Calculated properties

Within DFT-HSE06, Li2CdZnSb2 (P-4m2) is found to have a computed lowest direct bandgap of 1.04 eV and a computed energy gap including spin-orbit interaction of 0.66 eV. Se2 Tl1 Y1 (#160) was studied in DFT-HSE06, where its computed lowest direct bandgap equals 2.77 eV and its computed energy gap including spin-orbit interaction equals 1.45 eV. Within DFT-HSE06, Ba2 S4 Ti1 (#62) is found to have a computed lowest direct bandgap of 2.95 eV. Within DFT-HSE06, Cs1 Cu3 S2 (#164) is found to have a computed lowest direct bandgap of 2.87 eV.